Calculated properties

According to r2SCAN, the (001) surface of Pt5P2 (C2/c) (3.7 Å film) (remark: doubtful) has a work function φ of 5.00 eV.
At the HSEsol level, the tetragonal Ti6C2O(001) surface (No. 136) (13.7-Å-thick slab) shows a mean density of states in a window of roughly ±0.2 eV centred on E_F of 0.448 states/eV per atom.